Simulation summary

According to r2SCAN, a neutral H interstitial defect (H$_\text{i}$) in Sn$_2$Si$_3$ in Cm, No. 8 (30-atom supercell) has a density of states within about 0.4 eV of the Fermi level of 0.134 states/eV per atom.
According to HSE06, K2NiBr5 in I4mm has a computed widest gap near the Fermi level of 0.961 eV, a computed gap between filled and empty levels of 0.961 eV and a largest spin moment on one atom of 1.099 μB.